Calculated properties

At the DFT-r2SCAN level, the oxygen–silicon complex (O_{C}–Si_{C}) in 4H-silicon carbide (4H polytype, charge 0, C1 symmetry, atom: the defect's O, with 2 Si as neighbours) shows a bond angle Si-O-Si of 143 degrees.